{"formula": "cubic CuRh2O4", "xc": "r²SCAN+U", "optical dielectric constant (real part, 633 nm)": 8.0, "absorptive part ε2 of the complex permittivity for 633 nm light": 3.9}
{"formula": "TiVRu2", "sg": "P4/mmm, no. 123", "xc": "r²SCAN", "optical dielectric constant (real part, 633 nm)": 21, "absorptive part ε2 of the complex permittivity for 633 nm light": 38}
{"formula": "Pd6GaAs", "sg": "P4/mmm, no. 123", "xc": "r²SCAN", "optical dielectric constant (real part, 633 nm)": -3.3, "absorptive part ε2 of the complex permittivity for 633 nm light": 40}
{"formula": "Sc4NiRh2Pd", "sg": "R-3m", "xc": "r²SCAN", "optical dielectric constant (real part, 633 nm)": -4.5, "absorptive part ε2 of the complex permittivity for 633 nm light": 8.7}
{"formula": "Mg2IrAg2", "sg": "I4/mmm, no. 139", "xc": "r²SCAN", "optical dielectric constant (real part, 633 nm)": -14, "absorptive part ε2 of the complex permittivity for 633 nm light": 13}
{"formula": "La3Cu2Ag", "sg": "P4/mmm, no. 123", "xc": "r²SCAN", "optical dielectric constant (real part, 633 nm)": -3.0, "absorptive part ε2 of the complex permittivity for 633 nm light": 13}
{"formula": "ScIr6Si4", "sg": "P-6m2, no. 187", "xc": "r²SCAN", "optical dielectric constant (real part, 633 nm)": 6.4, "absorptive part ε2 of the complex permittivity for 633 nm light": 24}
{"formula": "V3Al", "sg": "P4/mmm, no. 123", "xc": "r²SCAN", "optical dielectric constant (real part, 633 nm)": 5.2, "absorptive part ε2 of the complex permittivity for 633 nm light": 27}
{"formula": "PdAgGa3", "sg": "C2/m, no. 12", "xc": "r²SCAN", "optical dielectric constant (real part, 633 nm)": -15, "absorptive part ε2 of the complex permittivity for 633 nm light": 26}
{"formula": "Pt3RhTe8", "sg": "C2/m", "xc": "r²SCAN+rVV10", "optical dielectric constant (real part, 633 nm)": -0.17, "absorptive part ε2 of the complex permittivity for 633 nm light": 28}
{"formula": "La2Pd3PtP4", "sg": "P-4m2, no. 115", "xc": "r²SCAN", "optical dielectric constant (real part, 633 nm)": 3.1, "absorptive part ε2 of the complex permittivity for 633 nm light": 13}
{"formula": "Ti4Mo3Rh", "sg": "Pmmm, no. 47", "xc": "r²SCAN", "optical dielectric constant (real part, 633 nm)": -3.9, "absorptive part ε2 of the complex permittivity for 633 nm light": 22}